Relaxed structures from a DFT study of the reaction Ta-O + CH3OH → Ta-OCH3 + H-O of one molecule with one Ta-O bond in amorphous Ta2O5

They can include metastable forms, forms that only their symmetry keeps from distorting, and reference structures, such as a clean host or a free molecule. Many lattices were held, and may come from another functional. Learned potentials proposed many of the starting structures, and made any amorphous part.

A cell of the film with the gas or its products, at a minimum along the reaction's path (1 C, 4 H, 76 O and 30 Ta atoms), relaxed in r2SCAN+rVV10:
111
Lattice="10.9757 0.3254 0.1783 0.3258 10.6961 0.3065 0.1779 0.3026 11.4036" pbc="T T T"
O 4.966 7.909 0.347
O 1.129 4.482 0.393
O 1.435 10.665 0.443
O 10.545 2.472 0.529
H 4.066 8.311 0.519
O 7.324 2.048 0.702
Ta 4.385 5.717 0.89
O 2.282 8.279 0.898
O 10.531 7.008 1.036
O 3.583 4.125 1.208
O 7.609 7.647 1.429
O 6.473 10.178 1.514
H 3.359 0.325 1.572
O 4.951 1.931 1.594
Ta 0.421 0.728 1.724
O 8.143 5.182 1.673
O 9.389 0.749 1.777
O 2.266 6.181 1.833
O 1.58 2.17 1.959
Ta 6.115 8.452 2.107
Ta 1.874 4.071 2.244
O 5.207 6.506 2.546
O 4.075 9.115 2.559
Ta 2.241 8.1 2.805
C 3.996 10.512 2.793
O 1.445 9.821 2.919
O 11.033 4.809 3.026
H 4.998 10.821 3.08
O 6.106 3.952 3.311
Ta 5.177 2.366 3.377
O 3.373 3.215 3.408
Ta 7.929 4.719 3.42
Ta 8.634 1.054 3.611
O 8.667 3.047 3.557
O 0.652 7.347 3.625
H 3.314 10.747 3.608
O 6.717 1.248 3.684
O 10.701 1.353 3.788
O 2.096 5.032 4
O 6.243 8.511 4.051
O 3.343 7.379 4.218
O 9.216 5.923 4.312
O 8.948 9.863 4.319
Ta 11.208 6.026 4.537
Ta 4.958 6.469 4.669
O 6.892 5.895 4.77
O 1.357 2.485 4.859
O 4.308 2.151 5.226
Ta 2.781 3.626 5.299
O 4.26 4.958 5.446
O 4.854 10.421 5.352
Ta 0.256 1.022 5.537
O 9.095 1.062 5.529
Ta 6.089 9.145 5.929
O 2.052 0.426 6.137
O 0.948 4.906 6.057
O 10.335 7.071 6.097
O 11.197 10.058 6.119
O 8.606 4.292 6.22
Ta 8.425 6.239 6.248
O 5.156 7.503 6.223
O 7.988 8.221 6.198
Ta 9.351 9.756 6.22
Ta 3.835 0.743 6.596
O 7.302 10.548 6.566
O 10.643 2.518 7.035
O 3.018 2.911 7.12
O 2.415 6.433 7.421
O 6.949 6.159 7.477
O 4.935 9.689 7.646
O 5.357 1.587 7.734
O 8.164 2.168 7.669
Ta 0.418 6.089 7.651
Ta 9.36 3.706 7.937
O 9.437 5.817 7.944
Ta 7.062 0.777 8.073
O 9.182 10.316 8.136
O 10.838 8.228 8.191
O 3.151 0.845 8.546
O 0.254 4.212 8.465
O 4.668 4.636 8.636
O 0.718 10.66 8.824
Ta 3.494 2.77 9.023
O 7.689 4.142 9.042
Ta 3.319 6.034 8.994
O 5.005 7.158 9.097
Ta 6.499 5.513 9.196
O 6.934 9.623 9.174
O 2.495 4.321 9.598
O 1.24 6.376 9.581
Ta 5.205 9.097 9.603
Ta 10.337 9.509 9.551
O 9.82 2.838 9.734
O 3.275 9.192 9.662
O 1.783 2.139 9.927
O 7.266 1.262 9.986
Ta 2.091 10.667 10.019
O 7.592 6.607 10.286
O 4.765 2.53 10.384
Ta 0.497 3.757 10.377
O 9.353 8.268 10.492
O 0.928 8.789 10.474
O 5.182 10.635 10.819
O 9.94 5.275 10.873
O 3.311 6.554 10.883
O 9.79 10.84 10.944
O 5.732 5.301 11.129
Ta 9.081 1.832 11.223
Ta 5.888 1.35 11.418
Ta 1.409 7.12 11.463
Ta 8.964 6.735 11.617

A cell of the film after the reaction (1 C, 4 H, 76 O and 30 Ta atoms), relaxed in r2SCAN+rVV10:
111
Lattice="10.9757 0.3254 0.1783 0.3258 10.6961 0.3065 0.1779 0.3026 11.4036" pbc="T T T"
O 1.117 4.487 0.427
O 1.383 10.654 0.473
O 10.518 2.472 0.57
O 7.285 2.045 0.756
Ta 4.322 5.699 0.924
O 1.987 8.273 0.969
O 10.497 6.947 1.11
O 3.59 4.068 1.23
O 6.596 10.125 1.509
O 7.727 7.569 1.599
O 4.879 1.768 1.71
O 8.115 5.072 1.671
H 3.284 0.188 1.804
Ta 0.402 0.737 1.759
O 9.366 0.75 1.818
O 2.331 6.154 1.853
O 1.584 2.16 1.978
Ta 6.177 8.416 2.111
O 4.13 8.889 2.22
Ta 1.889 4.06 2.286
O 5.225 6.449 2.54
Ta 2.184 8.116 2.832
C 4.059 10.19 2.819
O 1.436 9.851 2.982
O 11.035 4.772 3.053
H 5.062 10.511 3.086
O 6.073 3.896 3.344
Ta 7.882 4.688 3.438
Ta 5.147 2.316 3.467
O 3.354 3.206 3.462
O 8.634 3.033 3.622
O 0.63 7.307 3.621
Ta 8.62 1.036 3.659
O 6.706 1.225 3.744
O 10.68 1.365 3.825
H 3.495 10.169 3.752
O 2.08 5.04 4.033
O 6.166 8.495 4.07
O 3.361 7.472 4.222
O 9.192 5.869 4.331
O 8.934 9.85 4.367
Ta 11.18 5.991 4.562
Ta 4.946 6.495 4.67
O 6.868 5.88 4.796
O 1.351 2.479 4.903
O 4.293 2.182 5.307
Ta 2.756 3.64 5.359
O 4.228 4.985 5.444
O 4.896 10.489 5.377
Ta 0.242 1.013 5.571
O 9.083 1.05 5.577
Ta 6.061 9.149 5.985
O 0.929 4.89 6.088
O 10.304 7.044 6.108
O 2.04 0.412 6.169
O 5.147 7.49 6.246
O 7.954 8.213 6.221
O 11.176 10.049 6.161
O 8.571 4.277 6.273
Ta 8.398 6.219 6.272
Ta 9.328 9.745 6.275
Ta 3.817 0.732 6.649
O 7.291 10.544 6.617
O 10.624 2.51 7.068
O 2.976 2.918 7.179
O 6.945 6.161 7.53
O 2.4 6.412 7.453
O 8.139 2.163 7.726
Ta 0.393 6.079 7.689
O 4.904 9.68 7.654
O 5.321 1.593 7.802
Ta 9.347 3.69 7.981
O 9.427 5.797 7.975
Ta 7.029 0.772 8.125
O 10.768 8.207 8.209
O 9.143 10.302 8.19
O 3.131 0.826 8.599
O 4.656 4.616 8.649
O 11.223 4.515 8.682
O 0.673 10.646 8.867
Ta 3.304 6.031 9.028
Ta 3.49 2.753 9.071
O 7.678 4.15 9.102
O 4.969 7.146 9.093
Ta 6.453 5.486 9.228
O 6.858 9.64 9.222
O 1.214 6.345 9.597
Ta 10.286 9.479 9.606
O 2.507 4.311 9.667
Ta 5.154 9.087 9.727
O 3.236 9.177 9.695
O 9.797 2.819 9.778
O 7.231 1.249 10.04
O 1.759 2.127 9.964
Ta 2.05 10.65 10.052
O 4.74 2.489 10.45
Ta 0.499 3.735 10.41
O 7.489 6.611 10.416
O 0.89 8.732 10.448
O 9.315 8.221 10.544
O 9.926 5.254 10.89
O 3.297 6.635 10.912
O 5.118 10.587 10.954
O 9.754 10.824 10.992
O 5.624 5.255 11.11
H 6.433 7.473 11.173
Ta 9.045 1.82 11.271
Ta 5.864 1.317 11.499
Ta 1.364 7.073 11.499
O 5.655 8.018 11.559
Ta 8.975 6.682 11.694

A cell of the film after the gas was taken out (75 O and 30 Ta atoms), relaxed in r2SCAN+rVV10:
105
Lattice="10.9757 0.3254 0.1783 0.3258 10.6961 0.3065 0.1779 0.3026 11.4036" pbc="T T T"
Ta 5.594 1.008 0.144
O 1.191 4.446 0.362
O 5.28 7.779 0.382
O 1.438 10.644 0.409
O 10.551 2.443 0.5
O 7.238 2 0.729
Ta 4.417 5.733 0.883
O 2.273 8.304 0.943
O 10.608 6.93 1.016
O 3.694 4.108 1.278
O 6.607 10.047 1.396
O 8.057 5.096 1.646
O 8.026 7.635 1.613
O 9.448 0.731 1.737
Ta 0.511 0.777 1.686
O 4.686 1.439 1.812
O 2.31 6.156 1.795
O 1.63 2.219 1.878
Ta 6.4 8.307 1.954
Ta 1.957 4.11 2.255
O 5.405 6.401 2.497
Ta 2.094 8.147 2.799
O 1.762 9.985 2.937
O 11.072 4.815 2.981
O 6.088 3.64 3.406
Ta 7.788 4.589 3.389
O 6.829 1.157 3.548
O 8.72 3.018 3.527
O 3.351 3.181 3.474
Ta 8.702 1.027 3.558
Ta 5.083 2.019 3.56
O 0.547 7.381 3.571
O 10.774 1.324 3.754
O 3.583 7.744 3.821
O 6.173 8.591 3.848
O 2.079 5.133 3.997
O 9.167 5.765 4.313
O 9.027 9.833 4.303
Ta 11.127 6.011 4.49
Ta 5.018 6.562 4.566
O 6.845 5.875 4.731
O 1.3 2.599 4.889
O 5.028 10.893 4.946
Ta 2.741 3.733 5.326
O 4.333 2.409 5.4
O 4.165 5.165 5.377
Ta 0.246 1.059 5.514
O 9.108 1.065 5.504
Ta 6.085 9.354 5.695
O 2.058 0.474 6.029
O 0.842 4.952 6.021
O 10.238 7.138 6.048
O 5.213 7.654 6.043
O 7.879 8.264 6.066
Ta 8.379 6.261 6.225
Ta 9.326 9.764 6.214
O 11.176 10.089 6.184
O 8.484 4.295 6.276
Ta 3.817 0.836 6.525
O 7.306 10.611 6.522
O 10.598 2.523 7.033
O 4.851 9.806 7.141
O 2.898 3.042 7.165
O 2.405 6.366 7.386
O 6.938 6.235 7.483
Ta 0.389 6.094 7.65
O 8.127 2.119 7.716
O 5.297 1.631 7.792
Ta 9.315 3.695 7.942
O 9.431 5.821 7.909
Ta 6.99 0.759 8.125
O 10.853 8.228 8.189
O 9.055 10.206 8.19
O 3.131 0.838 8.464
O 4.691 4.606 8.617
O 11.211 4.539 8.661
O 0.705 10.65 8.836
Ta 3.539 2.751 9.004
O 7.657 4.16 9.022
Ta 3.328 6.005 8.961
O 4.978 7.132 9.08
O 6.581 9.627 9.138
Ta 6.492 5.553 9.198
O 2.535 4.294 9.612
O 1.27 6.366 9.559
O 3.3 9.157 9.562
Ta 10.321 9.487 9.57
O 9.75 2.812 9.746
O 1.806 2.104 9.905
O 7.147 1.16 10.022
Ta 5.125 8.97 10.031
Ta 2.112 10.649 9.987
Ta 0.562 3.708 10.371
O 7.608 6.579 10.35
O 4.73 2.507 10.466
O 9.397 8.201 10.504
O 0.956 8.78 10.463
O 9.974 5.206 10.886
O 3.354 6.591 10.861
O 9.749 10.83 10.93
O 4.964 10.607 11.044
O 5.698 5.271 11.083
Ta 9.031 1.811 11.238
Ta 1.463 7.113 11.434
Ta 9.034 6.633 11.635
